Simulation summary

At the optB88-vdW level, ordered NbMo₀.₅W₀.₅ (Imm2) (remark: doubtful: it includes the strain energy of another functional's geometry) shows an energy of mixing from NbW and NbMo in the Fd-3m structure of 0.188 meV/atom.